Relaxed structures from a DFT study of the gas-phase abstraction MoCl4 + SiCl3 → MoCl3 + SiCl4

They can include metastable forms and fragments. Learned potentials proposed many of the starting structures.

The products' complex (7 Cl, 1 Mo and 1 Si atoms, quartet), relaxed in ωB97X-D3(BJ):
9
pbc="F F F"
Mo 0.796 1.635 1.243
Cl 2.326 2.219 -0.288
Cl 1.493 1.001 3.277
Cl -1.386 2.036 0.898
Cl 0.535 -1.344 0.606
Cl -0.24 0.236 -2.17
Si -0.664 -1.374 -1.043
Cl -2.583 -1.347 -0.454
Cl -0.276 -3.061 -2.07

The reactants' complex (7 Cl, 1 Mo and 1 Si atoms, quartet), relaxed in ωB97X-D3(BJ):
9
pbc="F F F"
Mo 0.753 -0.421 -1.04
Cl 2.014 -1.122 -2.785
Cl 0.72 -2.215 0.298
Cl -1.199 0.082 -2.016
Cl 1.917 1.329 -0.267
Cl 0.321 0.321 2.763
Si -0.782 0.436 1.08
Cl -2.403 -0.753 1.225
Cl -1.342 2.343 0.742
